DFT results

## isolated neutral P–Bi atom pair, lowest electronic state found, relative to the separated-atom limit
scalar-relativistic LDA results
remark: not checked against measurements; lacks spin-orbit coupling, which matters here
interaction energy (1.6 Å apart): 8.641 eV
interaction energy (1.8 Å apart): 0.115 eV
interaction energy (2 Å apart): -3.446 eV
interaction energy (2.2 Å apart): -4.524 eV

## an isolated pair of neutral Na and Bi atoms, lowest electronic state found, relative to the separate atoms
scalar-relativistic MP2 results
remark: not checked against measurements; lacks spin-orbit coupling, which matters here
interaction energy (2.6 Å apart): -0.678 eV

## an isolated pair of neutral Pd and Ba atoms, lowest electronic state found, relative to the separate atoms
scalar-relativistic MP2 results
remark: not checked against measurements
interaction energy (0.6 Å apart): 1953.3 eV
interaction energy (0.7 Å apart): 1133.4 eV
interaction energy (0.9 Å apart): 441.5 eV
interaction energy (1 Å apart): 274.1 eV
interaction energy (1.1 Å apart): 170.2 eV
interaction energy (1.2 Å apart): 106.0 eV

## an isolated pair of neutral Co and La atoms, lowest electronic state found, relative to the separate atoms
scalar-relativistic Hartree-Fock results
remark: not checked against measurements
interaction energy (0.3 Å apart): 9222.0 eV
interaction energy (0.35 Å apart): 6186.5 eV
interaction energy (0.4 Å apart): 4335.3 eV
interaction energy (0.45 Å apart): 3051.8 eV
interaction energy (0.5 Å apart): 2173.2 eV
interaction energy (0.6 Å apart): 1184.7 eV

## isolated neutral Pt–Au atom pair, lowest electronic state found, relative to the separated-atom limit
scalar-relativistic ωB97M-V results
remark: not checked against measurements
interaction energy (0.45 Å apart): 8063.2 eV
interaction energy (0.5 Å apart): 5588.2 eV
interaction energy (0.6 Å apart): 2888.2 eV
interaction energy (0.7 Å apart): 1609.4 eV
interaction energy (0.8 Å apart): 934.9 eV
interaction energy (0.9 Å apart): 560.1 eV

## isolated neutral H–Mg atom pair, lowest electronic state found, relative to the separated-atom limit
scalar-relativistic Hartree-Fock results
remark: not checked against measurements
interaction energy (0.25 Å apart): 199.9 eV
interaction energy (0.3 Å apart): 135.3 eV
interaction energy (0.35 Å apart): 96.36 eV
interaction energy (0.4 Å apart): 71.82 eV
interaction energy (0.45 Å apart): 55.63 eV
interaction energy (0.5 Å apart): 44.41 eV

## isolated neutral C–K atom pair, lowest electronic state found, relative to the separated-atom limit
scalar-relativistic r²SCAN results
remark: not checked against measurements
interaction energy (0.1 Å apart): 8558.4 eV
interaction energy (0.125 Å apart): 6024.1 eV
interaction energy (0.15 Å apart): 4464.1 eV
interaction energy (0.2 Å apart): 2681.7 eV
interaction energy (0.25 Å apart): 1713.4 eV
interaction energy (0.3 Å apart): 1140.9 eV

## an isolated pair of neutral Ti and Mn atoms, lowest electronic state found, relative to the separate atoms
scalar-relativistic CCSD(T) results
remark: not checked against measurements
interaction energy (0.25 Å apart): 6364.3 eV
interaction energy (0.3 Å apart): 4078.9 eV
interaction energy (0.35 Å apart): 2729.6 eV
interaction energy (0.4 Å apart): 1908.9 eV
interaction energy (0.45 Å apart): 1389.2 eV
interaction energy (0.5 Å apart): 1030.7 eV

## isolated neutral B–Pb atom pair, lowest electronic state found, relative to the separated-atom limit
scalar-relativistic CCSD(T) results
remark: not checked against measurements
interaction energy (0.7 Å apart): 235.8 eV

## an isolated pair of neutral Tl atoms, lowest electronic state found, relative to the separate atoms
scalar-relativistic PBE0 results
remark: not checked against measurements
interaction energy (0.45 Å apart): 8446.2 eV
interaction energy (0.5 Å apart): 5906.3 eV
interaction energy (0.6 Å apart): 3147.0 eV
interaction energy (0.7 Å apart): 1800.8 eV
interaction energy (0.8 Å apart): 1070.5 eV
interaction energy (0.9 Å apart): 657.9 eV

## isolated neutral Zn–Sn atom pair, lowest electronic state found, relative to the separated-atom limit
scalar-relativistic LDA results
remark: not checked against measurements
interaction energy (0.7 Å apart): 690.9 eV
interaction energy (0.8 Å apart): 424.7 eV
interaction energy (0.9 Å apart): 267.0 eV
interaction energy (1 Å apart): 166.2 eV
interaction energy (1.1 Å apart): 103.2 eV
interaction energy (1.2 Å apart): 64.69 eV

## isolated neutral K–Pb atom pair, lowest electronic state found, relative to the separated-atom limit
scalar-relativistic LDA results
remark: not checked against measurements; lacks spin-orbit coupling, which matters here
interaction energy (1.6 Å apart): 19.47 eV
interaction energy (1.8 Å apart): 9.264 eV
interaction energy (2 Å apart): 4.258 eV
interaction energy (2.2 Å apart): 1.742 eV
interaction energy (2.4 Å apart): 0.116 eV
interaction energy (2.6 Å apart): -0.773 eV

## isolated neutral Se–Mo atom pair, lowest electronic state found, relative to the separated-atom limit
scalar-relativistic ωB97M-V results
remark: not checked against measurements
interaction energy (0.7 Å apart): 671.2 eV
interaction energy (0.8 Å apart): 413.8 eV
interaction energy (0.9 Å apart): 264.3 eV
interaction energy (1 Å apart): 170.7 eV
interaction energy (1.1 Å apart): 110.5 eV
interaction energy (1.2 Å apart): 71.44 eV

## isolated neutral Re–Hg atom pair, lowest electronic state found, relative to the separated-atom limit
scalar-relativistic ωB97M-V results
remark: not checked against measurements
interaction energy (0.45 Å apart): 7879.6 eV
interaction energy (0.5 Å apart): 5491.5 eV
interaction energy (0.6 Å apart): 2818.8 eV
interaction energy (0.7 Å apart): 1564.4 eV
interaction energy (0.8 Å apart): 906.9 eV
interaction energy (0.9 Å apart): 543.1 eV

## isolated neutral Mn–Sn atom pair, lowest electronic state found, relative to the separated-atom limit
scalar-relativistic Hartree-Fock results
remark: not checked against measurements
interaction energy (0.7 Å apart): 619.1 eV
interaction energy (0.8 Å apart): 383.0 eV
interaction energy (0.9 Å apart): 250.5 eV
interaction energy (1 Å apart): 166.9 eV
interaction energy (1.1 Å apart): 112.7 eV
interaction energy (1.2 Å apart): 76.48 eV

## isolated neutral Ni–Cs atom pair, lowest electronic state found, relative to the separated-atom limit
scalar-relativistic PBE0 results
remark: not checked against measurements
interaction energy (0.3 Å apart): 9300.7 eV
interaction energy (0.35 Å apart): 6246.6 eV
interaction energy (0.4 Å apart): 4387.3 eV
interaction energy (0.45 Å apart): 3104.3 eV
interaction energy (0.5 Å apart): 2213.5 eV
interaction energy (0.6 Å apart): 1207.0 eV

## an isolated pair of neutral Al and Rb atoms, lowest electronic state found, relative to the separate atoms
scalar-relativistic PBE0 results
remark: not checked against measurements
interaction energy (0.2 Å apart): 9107.3 eV
interaction energy (0.25 Å apart): 5675.9 eV
interaction energy (0.3 Å apart): 3696.7 eV
interaction energy (0.35 Å apart): 2523.8 eV
interaction energy (0.4 Å apart): 1801.5 eV
interaction energy (0.45 Å apart): 1333.4 eV

## isolated neutral Mo–Ta atom pair, lowest electronic state found, relative to the separated-atom limit
scalar-relativistic ωB97M-V results
remark: not checked against measurements; lacks spin-orbit coupling, which matters here
interaction energy (1.1 Å apart): 125.7 eV
interaction energy (1.2 Å apart): 74.24 eV
interaction energy (1.3 Å apart): 42.72 eV
interaction energy (1.4 Å apart): 23.33 eV
interaction energy (1.5 Å apart): 11.61 eV
interaction energy (1.6 Å apart): 4.822 eV

## isolated neutral N–Kr atom pair, lowest electronic state found, relative to the separated-atom limit
scalar-relativistic MP2 results
remark: not checked against measurements
interaction energy (1.6 Å apart): 4.214 eV
interaction energy (1.8 Å apart): 3.154 eV
interaction energy (2 Å apart): 2.259 eV
interaction energy (2.2 Å apart): 1.209 eV
interaction energy (2.4 Å apart): 0.614 eV
interaction energy (2.6 Å apart): 0.294 eV

## isolated neutral Y–Nb atom pair, lowest electronic state found, relative to the separated-atom limit
scalar-relativistic PBE0 results
remark: not checked against measurements
interaction energy (0.3 Å apart): 9815.3 eV
interaction energy (0.4 Å apart): 4663.4 eV
interaction energy (0.45 Å apart): 3340.6 eV
interaction energy (0.5 Å apart): 2383.0 eV
interaction energy (0.6 Å apart): 1311.3 eV
interaction energy (0.7 Å apart): 786.6 eV

## an isolated pair of neutral C and Pb atoms, lowest electronic state found, relative to the separate atoms
scalar-relativistic PBE0 results
remark: not checked against measurements
interaction energy (0.2 Å apart): 7784.8 eV
interaction energy (0.25 Å apart): 4848.9 eV
interaction energy (0.3 Å apart): 3179.8 eV
interaction energy (0.35 Å apart): 2153.1 eV
interaction energy (0.4 Å apart): 1511.1 eV
interaction energy (0.45 Å apart): 1093.8 eV

## isolated neutral Sb–Hg atom pair, lowest electronic state found, relative to the separated-atom limit
scalar-relativistic ωB97M-V results
remark: not checked against measurements
interaction energy (2.6 Å apart): 0.277 eV
interaction energy (2.8 Å apart): 0.040 eV
interaction energy (3 Å apart): -0.044 eV

## isolated neutral B–Zr atom pair, lowest electronic state found, relative to the separated-atom limit
scalar-relativistic PBE0 results
remark: not checked against measurements
interaction energy (1.5 Å apart): 0.197 eV
interaction energy (1.6 Å apart): -1.198 eV
interaction energy (1.8 Å apart): -2.402 eV

## isolated neutral Co–Xe atom pair, lowest electronic state found, relative to the separated-atom limit
scalar-relativistic CCSD(T) results
remark: not checked against measurements; less sure, as one determinant describes the pair poorly
interaction energy (1.2 Å apart): 66.68 eV
interaction energy (2 Å apart): 2.899 eV
interaction energy (2.4 Å apart): 0.956 eV
interaction energy (2.6 Å apart): 0.744 eV